DFT results

Calculations on BaPb2Sc4O9 [R-3m, rhombohedral] with AM05 (remark: doubtful: it includes the strain energy of another functional's geometry) yield an excess enthalpy over a mechanical mixture of R-3m Ba3Sc4O9 and R-3m Pb3Sc4O9 of -30.20 meV atom⁻¹.